{"formula": "tetragonal LuZnGaO₄", "sg": "P4₁22", "case": "(210) facet", "xc": "DFT-r2SCAN", "surface energy γ [J/m^2]": 1.30}
{"formula": "tetragonal TaNi₅Te₂", "sg": "I4/mmm", "xc": "r2SCAN+rVV10", "volume [Å^3/atom]": 16.3}
{"formula": "orthorhombic Ca₂MgN₂", "sg": "Cmc2₁", "xc": "DFT-r2SCAN", "magnetization M [Bohr magnetons per atom]": 0.00}
{"formula": "cubic La₂Zr₂O₇", "sg": "Fd3̄m", "case": "(211) facet", "xc": "DFT-r2SCAN", "surface energy γ [J/m^2]": 1.71}
{"formula": "rhombohedral (XeF₂)(TeF₆)", "sg": "R3̄", "case": "(123̄2) facet", "xc": "r2SCAN+rVV10", "remark": "perhaps lowered by a distortion", "surface energy γ [J/m^2]": 0.07}
{"formula": "cubic Ca₃Fe₂Si₃O₁₂", "sg": "Ia3̄d", "case": "neutral vacancy on the oxygen sublattice, O-rich", "xc": "r2SCAN+U", "formation energy [eV]": 5.23}
{"formula": "tetragonal BaSc₃Ru₂Ge", "sg": "P4/nmm", "xc": "DFT-r2SCAN", "crystallographic density Dx [g/cm³]": 5.95, "energy relative to competing phases [meV per atom]": -10, "E_coh per atom [eV/atom]": 5.06, "DOS at EF [per eV per atom]": 0.49}
{"formula": "hexagonal NaMo₃Se₃", "sg": "P6₃/m", "xc": "r2SCAN+rVV10", "magnetization M [Bohr magnetons per atom]": 0.00}
{"formula": "SrCu2Si", "sg": "Pmmn", "xc": "DFT-r2SCAN", "volume [Å^3/atom]": 19.4}
{"formula": "tetragonal PaPd₅Hg₂", "sg": "P4/mmm", "xc": "DFT-r2SCAN", "theoretical band gap [eV]": 0.00}
{"formula": "hexagonal Ag₅Ga", "sg": "P6̄2m", "xc": "DFT-r2SCAN", "magnetization M [Bohr magnetons per atom]": 0.00}
{"formula": "monoclinic Ti₉N₇", "sg": "C2/m", "case": "(403̄) facet", "xc": "DFT-r2SCAN", "surface energy γ [J/m^2]": 1.79}
{"formula": "trigonal LiCuGa₂O₄", "sg": "P3̄m1", "case": "(011̄1) facet", "xc": "DFT-r2SCAN", "surface energy γ [J/m^2]": 1.05}
{"formula": "tetragonal Pd₅Au₄Sn", "sg": "P4/m", "case": "(310) facet", "xc": "DFT-r2SCAN", "work function φ [eV]": 5.03}
{"formula": "orthorhombic LiPt₈Cu₁₅", "sg": "Fmmm", "case": "(113) facet", "xc": "DFT-r2SCAN", "remark": "on the LiPt4Cu7 side of (113), O next to Cu and Li, H to Pt", "dissociation barrier of adsorbed H₂O (r2SCAN) [eV]": 0.61, "r²SCAN transition state energy for dissociative chemisorption of H₂O [eV]": -0.02}
{"formula": "Sc2HfCo4Ge2Si2", "sg": "Immm", "xc": "DFT-r2SCAN", "shear modulus μ [GPa]": 91, "modulus of elasticity in tension [GPa]": 224}
{"formula": "monoclinic Hf₄InN", "sg": "P2/m", "xc": "DFT-r2SCAN", "volume [Å^3/atom]": 18.7}
{"formula": "rhombohedral RbHf₃TiN₅", "sg": "R3̄m", "xc": "DFT-r2SCAN", "crystallographic density Dx [g/cm³]": 9.57, "energy relative to competing phases [meV per atom]": 44, "E_coh per atom [eV/atom]": 6.51, "DOS at EF [per eV per atom]": 0.20}
{"formula": "orthorhombic NbPSe", "sg": "Immm", "xc": "r2SCAN+rVV10", "formation energy per atom [eV/atom]": -0.86}
{"formula": "orthorhombic ordered BeSiSb₀.₅As₁.₅", "sg": "Pmma", "xc": "DFT-r2SCAN", "formation energy per atom [eV/atom]": -0.17}
{"formula": "trigonal In₃W₄Se₁₁", "sg": "P3̄", "xc": "vdW-DF3-opt2", "formation energy per atom [eV/atom]": -0.51}
{"formula": "TaC", "sg": "P63/mmc", "xc": "DFT-r2SCAN", "crystallographic density Dx [g/cm³]": 14.44, "energy relative to competing phases [meV per atom]": 18, "E_coh per atom [eV/atom]": 8.45, "DOS at EF [per eV per atom]": 0.33, "experiment": "TaC (B1, Fm-3m): cohesive energy 1635 kJ/mol, or 8.473 eV per atom; TaC (NaCl type, Fm-3m): density 14.5 g/cm³ (X-ray density)"}
{"formula": "rhombohedral PbMg₂ZrO₆", "sg": "R3", "xc": "DFT-r2SCAN", "shear modulus μ [GPa]": 69, "modulus of elasticity in tension [GPa]": 180}
{"formula": "orthorhombic Pd₂Cu", "sg": "Immm", "case": "(031) facet", "xc": "DFT-r2SCAN", "work function φ [eV]": 5.14}
{"formula": "Pt4AlGe2Si", "sg": "P21", "xc": "DFT-r2SCAN", "formation energy per atom [eV/atom]": -0.70}
{"formula": "triclinic YSc₂Ge₆SbTe₁₂", "sg": "P1̄", "case": "(101̄) facet", "xc": "DFT-r2SCAN", "ionization energy [eV]": 5.02}
{"formula": "rhombohedral MgHfGe₃O₉", "sg": "R3̄", "case": "(101̄1) facet", "xc": "DFT-r2SCAN", "surface energy γ [J/m^2]": 1.60}
{"formula": "rhombohedral Mg₃Co₆IrZnP₆", "sg": "R3̄m", "case": "(0001) facet", "xc": "RPBE", "adsorption energy of atomic oxygen at the GGA-RPBE level [eV]": 0.11, "DFT-RPBE CO adsorption energy [eV]": -1.49, "E_ads(O) − E_ads(CO) (RPBE) [eV]": 1.59}
{"formula": "CuB3O5", "sg": "P212121", "xc": "derived from HSE06, and from the study of self-trapping (r2SCAN, with the carrier's self-interaction removed), with any spin-orbit correction", "theoretical band gap (including any spin-orbit correction) minus the self-trapped hole level depth [eV]": 2.51}
{"formula": "tetragonal Be₂GaPN₄", "sg": "I4̄", "xc": "DFT-r2SCAN", "formation energy per atom [eV/atom]": -1.01}
{"formula": "Pd6InSnB", "sg": "F-43m", "xc": "DFT-r2SCAN", "crystallographic density Dx [g/cm³]": 10.69, "energy relative to competing phases [meV per atom]": 15, "E_coh per atom [eV/atom]": 4.52, "DOS at EF [per eV per atom]": 0.46}
{"formula": "hexagonal Ba₅W₄O₁₅", "sg": "P6₃/mmc", "xc": "DFT-r2SCAN", "formation energy per atom [eV/atom]": -2.76}